Simulation summary

Crystal; Space group; Theory; Remark; Theoretical Eg [eV]; experimental value
Li2CuSb; F-43m; HSE06; -; 0.94; -
monoclinic RhTeS; P2_1/c; r²SCAN; -; 0.00; -
triclinic RbZn2Se2O7H; P-1; r²SCAN; -; 4.73; -
rhombohedral PbAg2SrBr6; R-3; HSE06; -; 4.01; -
monoclinic AlInTe3; Cc; GW (G0W0 from r2SCAN); -; 1.91; -
La3AlVSe7; P63; HSE06; -; 2.56; -
KPr(SO4)2; P-1; HSE06; 4f levels left out; 7.48; -
monoclinic Ga2Pt8Ge; C2/m; r²SCAN; -; 0.00; -
rhombohedral GaFe4Ge3; R3; r²SCAN; -; 0.00; -
orthorhombic CoBaO3; Cmcm; HSE06; -; 2.40; -
tetragonal RuMnBaP2; I-4m2; HSE06; -; 0.00; -
La3AgGeTe7; P63; r2SCAN+rVV10; -; 0.69; -
orthorhombic AlCu2Ca2; Immm; r²SCAN; -; 0.00; -
tetragonal Li4TeS; P4/mmm; HSE06; -; 3.08; -
SnTe3; P4/nmm; HSE06; -; 0.00; -
trigonal Ir8Mg3Sc; P3m1; r²SCAN; -; 0.00; -
cubic BiAuNi; F-43m; HSE06; -; 0.00; -
tetragonal Zr3Ba8Sb4O24; I4/mmm; HSE06; -; 5.10; -
trigonal Cd2Cu2Sr3P4; P-3m1; HSE06; -; 0.96; -
monoclinic C16H18O2; C2/c; r2SCAN+rVV10; -; 3.71; -
monoclinic GaAgBa2S4; P2_1/c; HSE06; -; 2.97; -
monoclinic Ta2MnCa2O8; C2/c; HSE06; -; 4.42; -
Li2FeRh3O8; R-3m; r2SCAN+U; -; 0.00; -
triclinic NbRb2Se3; P-1; r2SCAN+rVV10; -; 1.21; -
LuF3; P-3m1; HSE06; -; 9.43; -
pure-silica zeolite A (SiO2); -; HSE06; -; 7.37; SiO2 (amorphous, fused silica): band gap = 9.0 eV (298 K)
triclinic Sr2Fe2P3O12F2; P-1; r2SCAN+U; -; 0.18; -
orthorhombic Ga6CuNi5; Cmmm; r²SCAN; -; 0.00; -
cubic TaCs2Cl6; Fm-3m; HSE06; -; 1.36; -
orthorhombic MgCaSr; Pnma; r²SCAN; -; 0.00; -
tetragonal IrFrGe; P4/nmm; HSE06; -; 0.00; -
monoclinic CuBi2SbO6; P2_1/c; r²SCAN; -; 1.81; -